OH-terminated amorphous Al2O3 (7.2 OH nm⁻²), dicarbonyl(methylcyclopentadienyl)(nitrosyl)molybdenum adsorbed on a full inhibitor layer of acetylacetone (enol) (bound by Hacac + OH* → C5H7O2* + H2O; 3.6 per nm²), 1.11 nm² surface unit cell; HSE06-D3(BJ)//r2SCAN+rVV10 (remark: not checked against measurements; one patch of a glass that a learned potential made; the slab has a lower form); energy of molecular adsorption, with negative values meaning bound -0.65 eV
methyl-terminated amorphous SiO2 with residual OH (2.8 Si-CH3 and 1.4 OH per nm²), a model of SiOCH, NH3 adsorbed on a full inhibitor layer of bis(dimethylamino)dimethylsilane (bound by SiMe2(NMe2)2 + H* → SiC4H12N* + C2H7N; 0.7 per nm²), 1.45 nm² surface unit cell; r2SCAN+rVV10 (remark: this method missed its lab check on layers' densities and losses; one patch of a glass that a learned potential made; the slab may have a lower form); energy of molecular adsorption, with negative values meaning bound -0.37 eV
bare (110) face of tungsten, MoCl5 adsorbed on a full inhibitor layer of acetylacetone (enol) (bound by Hacac → C5H7O2* + ½ H2; 2.7 per nm²), 1.48 nm² surface unit cell; optB88-vdW//r2SCAN+rVV10 (remark: not checked against measurements; the inhibitors move aside, over an unknown barrier); energy of molecular adsorption, with negative values meaning bound -1.08 eV
OH-terminated amorphous HfO2 (6.7 OH nm⁻²), 2,2,6,6-tetramethyl-3,5-heptanedione (enol) adsorbed, 2.39 nm² surface unit cell; HSE06-D3(BJ)//r2SCAN+rVV10 (remark: not checked against measurements; one patch of a glass that a learned potential made); energy of molecular adsorption, with negative values meaning bound -1.77 eV
bare TiN(100) surface, tricarbonyl(trimethylenemethane)ruthenium adsorbed on a full inhibitor layer of butylamine (bound by BuNH2 → C4H10N* + ½ H2; 5.6 per nm²), 1.78 nm² surface unit cell; optB88-vdW//r2SCAN+rVV10 (remark: not checked against measurements; its electronic state is in doubt); energy of molecular adsorption, with negative values meaning bound -0.40 eV
bare (0001) face of ruthenium, Hf(NO3)4 adsorbed on a full inhibitor layer of (dimethylamino)trimethylsilane (bound by SiMe3(NMe2) → SiC5H14N* + ½ H2; 1.9 per nm²), 1.57 nm² surface unit cell; rev-vdW-DF2//r2SCAN+rVV10 (remark: not checked against measurements; it binds more strongly between the inhibitors; the adsorbed precursor is ionized, so this holds only at about one per cell); energy of molecular adsorption, with negative values meaning bound -0.41 eV
amorphous TiO2 with 4.1 OH per nm², MoO2Cl2 adsorbed on a full inhibitor layer of butanethiol (bound by BuSH + OH* → C4H9S* + H2O; 2.7 per nm²), less one molecule per cell,, 1.46 nm² cell; r2SCAN+rVV10 (remark: not checked against measurements; includes a rearrangement of the surface; one patch of a glass that a learned potential made); energy of molecular adsorption, with negative values meaning bound -1.53 eV
bare (110) face of molybdenum, MoOCl4 adsorbed on a full inhibitor layer of acetic acid (bound by AcOH → C2H3O* + O* + ½ H2; 3.9 per nm²), 1.54 nm² surface unit cell; r2SCAN+rVV10 (remark: not checked against measurements); energy of molecular adsorption, with negative values meaning bound -2.14 eV
bare Cu(111), H2 adsorbed on a full inhibitor layer of pyrrole (bound by pyrrole → C4H4N* + ½ H2; 4.0 per nm²), 1.48 nm² cell; RPBE//r2SCAN+rVV10 (remark: r2SCAN+rVV10 missed its lab check on layers' densities and losses); energy of molecular adsorption, with negative values meaning bound 0.03 eV
amorphous Si3N4 with 4.3 NH2 and 4.3 NH per nm², MoO2Cl2 adsorbed on a full inhibitor layer of benzenethiol (bound by PhSH + NH2* → C6H5S* + NH3; 3.4 per nm²), 1.16 nm² cell; optB88-vdW//r2SCAN+rVV10 (remark: not checked against measurements; one patch of a glass that a learned potential made; the slab has a lower form); energy of molecular adsorption, with negative values meaning bound -0.63 eV
OH-terminated amorphous Ta2O5 (4.7 OH nm⁻²), (cyclopentadienyl)trimethoxohafnium adsorbed, 1.27 nm² surface unit cell; rev-vdW-DF2//r2SCAN+rVV10 (remark: not checked against measurements; includes a rearrangement of the surface; one patch of a glass that a learned potential made; the slab has a lower form); energy of molecular adsorption, with negative values meaning bound -1.82 eV